Simulation summary

At the r2SCAN+rVV10 level, LiGaGeSi4As2 (space group R3m) shows a crystallographic density D_x of 3.59 g/cm³, a formation energy ΔE_cp relative to the most competing phases of 59 meV per atom and a cohesive energy (E_coh) of 3.98 eV per atom. According to r2SCAN, ScIn3S6 (space group R3) has a modulus of rigidity (G) of 30 GPa and an elastic modulus of 80 GPa. According to Boltzmann equation in PET-MAD, on a structure that the potential relaxed and DFT didn't, MgZr7O15 (space group Cc) (temperature: 300) has a wave-like tunneling fraction of κ_L at 300 K from the Boltzmann transport equation with a machine learning potential of 51.24 %, a four-phonon scattering fraction for heat-carrying phonons at 300 K (BTE, MLIP) of 7.9 %, a MFP below which phonons contribute 50% of κ_lat at 300 K (ML potential, BTE) of 17.7 nm, an a-axis lattice thermal conductivity at 300 K (BTE, machine-learned potential) of 2.14 W/m·K, a bb component of the lattice thermal conductivity tensor at 300 K (BTE with MLIP force constants) of 2.32 W/m·K and a phonon thermal conductivity along the c axis at 300 K from the BTE with an ML potential of 2.02 W/m·K. At the HSE06 level, α-mercury(I) molybdate (space group C2/c) shows a calculated min. direct gap of 2.56 eV and a calculated fundamental gap including spin–orbit effects of 2.46 eV. According to strained cells' levels (r2SCAN, without spin-orbit coupling), GaGe2SbTe6 (space group R3) (temperature: 600, bands: hse06, carriers: electrons, doping: 19) has a deformation potential Ξ of the conduction band of 0.5 eV. According to r2SCAN, TiSiAs (space group P4/nmm) (spin-orbit: if heavy) has a line resistivity at 8 nm linewidth and 300 K (square cross-section, r2SCAN with any spin-orbit coupling correction) of 31.8 μΩ cm. According to r2SCAN, Sr6Sn2N (space group Fm-3m) has a heat of formation of -0.76 eV per atom. According to r2SCAN, ferrous telluride (space group Cmme) has a heat of formation of -0.13 eV per atom. At the HSE06 level, AgZn2GaTe4 (space group I-42m) shows a calculated electronic band gap of 1.72 eV. According to HSE06, germanium(II) selenide (space group P6_3mc) has a magnetic moment per atom of 0.00 μ_B/atom. At the r2SCAN level, Hf2Ni (space group I4/mcm) shows a heat of formation of -0.32 eV per atom. According to Boltzmann equation in r2SCAN+U, Cr2TiV2O10 (space group P2_1/c) (temperature: 300) has a mean fractional linewidth ⟨Γ/ω⟩ at T = 300 K from the r2SCAN+U phonon Boltzmann equation of 0.99 % and a coherence fraction κ_C/κ_L at 300 K (r2SCAN+U, BTE) of 4.84 %. According to r2SCAN+U, MgMnGe2O6 (space group R3) (temperature: 300) (remark: without scattering by spins) has a r2SCAN+U Boltzmann-transport lattice thermal conductivity κ_l along the highest-κ direction at 300 K of 13.38 W/m·K, an average lattice thermal conductivity of the isotopically pure crystal at 300 K (BTE, r2SCAN+U) of 12.22 W/m·K, a κ_L along a at 300 K (BTE, r2SCAN+U) of 13.38 W/m·K, a r2SCAN+U phonon thermal conductivity in the b direction at 300 K from the Boltzmann transport equation of 13.38 W/m·K and a r²SCAN+U Boltzmann transport lattice thermal conductivity κ_lat along [001] at 300 K of 9.46 W/m·K. At the r2SCAN, with independent particles level, cubic cobalt monogermanide shows an optical constant k of the film at 193 nm of 3.11, a refractive index n of the film at 193 nm of 2.10 and an absorber thickness for OD = 3 at λ = 193 nm of 33 nm. According to HSEsol, ZrTi3O8 (space group P2/c) has a calculated electronic band gap of 4.66 eV. According to r2SCAN, Hf2Nb9Tc (space group P4/mmm) has a modulus of rigidity (G) of 20 GPa and an elastic modulus of 58 GPa. According to r2SCAN+U, TlPb2Mg2V3O12 (space group I4_1/acd) has a crystallographic density D_x of 6.20 g/cm³ and a formation energy ΔE_cp relative to the most competing phases of 9 meV per atom. At the r2SCAN+U level, Sr6Mn5O16 (space group Cmce) shows a heat of formation of -2.59 eV per atom. At the r2SCAN level, the (310) surface of Y2InSi2 (space group P4/mbm) shows a surface energy of 1.04 J/m2. At the Boltzmann equation in the hybrid HSE06 level, ZnBeTe2 (space group R3m) (temperature: 300) shows an orientation-averaged phonon thermal conductivity at 300 K calculated with the HSE06 hybrid functional of 21.6 W/m·K, a smallest principal value of the HSE06 BTE lattice thermal conductivity tensor at 300 K of 19.57 W/m·K, a ratio of maximum to minimum directional lattice thermal conductivity at 300 K from the Boltzmann transport equation with HSE06 of 1.16, a HSE06-BTE average phonon linewidth normalized by frequency at 300 K of 0.67 % and a relative coherence contribution to the lattice thermal conductivity at 300 K (BTE, HSE06) of 0.23 %. At the r2SCAN level, the (01-11) surface of Ir2Sn3 (space group P-3m1) shows a surface energy of 0.63 J/m2. According to HSE06, TlTaO3 (space group R-3) has a mean atomic volume of 20.6 Å³/atom. At the r2SCANh level, MgZnWO4F2 (space group P2/c) shows a static k value of 12.6. At the r2SCAN level, Re4Al3 (space group I4/mmm) shows a crystallographic density D_x of 13.87 g/cm³, a formation energy ΔE_cp relative to the most competing phases of 12 meV per atom, a cohesive energy (E_coh) of 6.17 eV per atom and a total DOS at the Fermi energy of 0.30 per eV per atom.